First-principles data

* VNiSi (F-43m), neutral antisite vanadium on the nickel sublattice, 24-atom host supercell, chemical potentials taken from the elemental phases: PBE formation energy 0.58 eV